First-principles data

At the r2SCAN level, La2Pd2Pt2AgGa3 (I212121) shows a density of states within about 0.4 eV of the Fermi level of 0.536 states/eV per atom.

At the HSE06 level, MnIn (P4/mmm) shows a density of states within about 0.4 eV of the Fermi level of 0.329 states/eV per atom, a spin polarisation near the Fermi level of -10.62 % and a largest spin moment on one atom of 4.485 μB.

At the PBEsol level, a niobium substitutional on titanium (site 1 of 3) in Ti3TaAl8 (Amm2) (1 out of 9) shows a density of states within about 0.4 eV of the Fermi level of 0.440 states/eV per atom.

At the HSE06 level, a chlorine substitutional on carbon (site 1 of 4) in Ta7NbC8 (R-3m) (with 12.5% chlorine) shows a density of states within about 0.4 eV of the Fermi level of 0.249 states/eV per atom.

According to r2SCAN, a cadmium substitutional on aluminum in Ba3AlO5 (I4/mcm) (1 out of 8) has a density of states within about 0.4 eV of the Fermi level of 0.840 states/eV per atom.

At the PBEsol level, Sc3Ir6AlGa20 (C2) shows a density of states within about 0.4 eV of the Fermi level of 0.423 states/eV per atom.

At the HSE06 level, a neutral W vacancy (10-fold site) in NbW2S3Te3 (Cm) (27-atom cell) shows a density of states within about 0.4 eV of the Fermi level of 0.294 states/eV per atom.

According to vdW-DF2, Ta2PdSe6 (C2/m) has a density of states within about 0.4 eV of the Fermi level of 0.175 states/eV per atom.

At the r2SCAN level, Ta2RhAl3 (P63/mmc) shows a density of states within about 0.4 eV of the Fermi level of 0.560 states/eV per atom.

According to HSE06, a neutral H interstitial in Mo2CSi (P-6m2) (36-atom cell) has a density of states within about 0.4 eV of the Fermi level of 0.300 states/eV per atom.

According to r2SCAN+rVV10, a sodium substitutional on iron in L12 Fe3Pt (Pm-3m) (1 out of 24) (remark: doubtful: the cells may differ in a second way, such as a distortion that only some of them made, so their differences needn't come from the stated change) has a density of states within about 0.4 eV of the Fermi level of 0.733 states/eV per atom, a spin polarisation near the Fermi level of -71.49 %, a net spin moment of the cell of 71.39 μB and a largest spin moment on one atom of 3.241 μB.

At the r2SCAN level, a tungsten substitutional on niobium (14-fold site) in Ti2Nb5Mo (I4/mmm) (1 out of 20) shows a density of states within about 0.4 eV of the Fermi level of 1.355 states/eV per atom.

At the PBEsol level, neutral antisite nickel on the cobalt sublattice (next to 8 Co, 2 Cu and 2 Ni) in Co4NiCu (R3) (simulation box of 24 atoms) shows a density of states within about 0.4 eV of the Fermi level of 1.049 states/eV per atom, a spin polarisation near the Fermi level of -64.21 %, a net spin moment of the cell of 27.57 μB and a largest spin moment on one atom of 1.685 μB.

At the MVS level, LaSnBi2 (P4/mmm) shows a density of states within about 0.4 eV of the Fermi level of 0.593 states/eV per atom.

At the HSE06 level, a scandium substitutional on zirconium (6-fold site) in hexagonal ZrO (with 11.1% scandium) shows a density of states within about 0.4 eV of the Fermi level of 0.144 states/eV per atom.

According to HSE06, a neutral vacancy on the tungsten sublattice (site 1 of 2) in TaNbW2S8 (P3m1) (simulation box of 36 atoms) has a density of states within about 0.4 eV of the Fermi level of 0.312 states/eV per atom.

At the TASK level, neutral antisite germanium on the gold sublattice (4-fold site) in Ba2Au3Ga4Ge (P-4m2) (simulation box of 30 atoms) shows a density of states within about 0.4 eV of the Fermi level of 0.395 states/eV per atom.

According to HSE06, F substituting for O (4-fold site) in CaCu2O3 (Pmmn) (1 in 24) (remark: doubtful: the cells may differ in a second way, such as a distortion that only some of them made, so their differences needn't come from the stated change) has a density of states within about 0.4 eV of the Fermi level of 0.137 states/eV per atom.

At the PBEsol level, Rb2PdAgF6 (I4/mmm) shows a density of states within about 0.4 eV of the Fermi level of 0.283 states/eV per atom.

According to HSE06, an iron substitutional on cobalt in Y5Co2Pt (Fmmm) (1 out of 8) has a density of states within about 0.4 eV of the Fermi level of 0.644 states/eV per atom.

According to HSE06, a vanadium substitutional on titanium (site 1 of 3) in HfTi3C2N2 (P4mm) (1 out of 12) has a density of states within about 0.4 eV of the Fermi level of 0.200 states/eV per atom, a spin polarisation near the Fermi level of -1.30 %, a net spin moment of the cell of 1.661 μB and a largest spin moment on one atom of 1.860 μB.

According to WC, a scandium substitutional on strontium (13-fold site) in Ba5Sr5Mg2 (C2/m) (1 out of 15) has a density of states within about 0.4 eV of the Fermi level of 1.286 states/eV per atom.

According to PBEsol, a lanthanum substitutional on calcium in CaY2HfAs4 (P2/m) (1 out of 4) has a density of states within about 0.4 eV of the Fermi level of 0.169 states/eV per atom.

According to r2SCAN+rVV10, TiTa2Si6 (C222) has a density of states within about 0.4 eV of the Fermi level of 0.253 states/eV per atom.

According to HSE06, a neutral In vacancy (site 3 of 3) in In5AlAs6 (P-1) (36-atom cell) has a density of states within about 0.4 eV of the Fermi level of 0.365 states/eV per atom.

According to vdW-DF3-opt2, a phosphorus substitutional on germanium (next to 4 Si) in Sn2Si5C4Ge3 (Cm) (with 11.1% phosphorus) has a density of states within about 0.4 eV of the Fermi level of 0.196 states/eV per atom.

At the OFR2 level, Ta4AuSiC2 (P-6m2) shows a density of states within about 0.4 eV of the Fermi level of 0.419 states/eV per atom.

According to r2SCAN+SOC, Sb substituting for P in Ga4NPAs2 (Pmm2) (1 in 4) has a density of states within about 0.4 eV of the Fermi level of 0.029 states/eV per atom.

According to LDA, In2Ga13Al9N15P9 (P31m) (distant dopant pair) has a density of states within about 0.4 eV of the Fermi level of 0.074 states/eV per atom.

At the PBEsol level, Ti3VTe6 (R-3) shows a density of states within about 0.4 eV of the Fermi level of 0.718 states/eV per atom, a spin polarisation near the Fermi level of 12.36 % and a largest spin moment on one atom of 1.690 μB.

At the HSE06 level, a neutral phosphorus interstitial in Ti5P3 (P6_3/mcm) (simulation box of 32 atoms) shows a density of states within about 0.4 eV of the Fermi level of 0.506 states/eV per atom.

According to HSE06, Nb4SiC2 (Cmcm) has a density of states within about 0.4 eV of the Fermi level of 0.314 states/eV per atom.